DFT results

Ca$_5$Ga$_4$ (C2/m, no. 12) by DFT (r2SCAN) → Ga–Ga nearest-neighbor distance 2.52 Å, minimum calcium–gallium bond distance d$_{min}$ 3.14 Å
Ag$_5$BrCl$_5$ (C2/m, no. 12) by DFT (r2SCAN) → 4d-projected local density of states at the Fermi level per eV per silver atom 0.36, 4p-projected local density of states at the Fermi level per eV per bromine atom 0.50, 3p-projected local density of states at the Fermi level per eV per chlorine atom 0.34